Calculated properties

Calculations on FeCoPdAu (Pmmm) with revPBE yield a magnetization M of 1.30 μ_B/atom.

Calculations on Rb2Ni3Ge5O14 (P-1) with PBE+U yield a maximum spin magnetic moment on a single atom of 1.790 μB.